First-principles data

crystal, functional, work of separation [J/m²], shortest distance across [Å], interface dipole [eV]
Fm-3m Cs2PtCl6(111) on R-3m RbDyO2(0001), r2SCAN+rVV10, 0.460, 3.31, 3.10